crystal & symmetry & method & density [g/cm³] & mean distance to the nearest neighbour [Å] & lattice constant a [Å] & lattice constant c [Å] & mean distance from the Ta site to its 12 nearest neighbours [Å] \\
\hline
Er1 Ta1 & P-6m2 & DFT (PBEsol) & 13.69 & 3.072 & 3.072 & 5.169 & 3.103 \\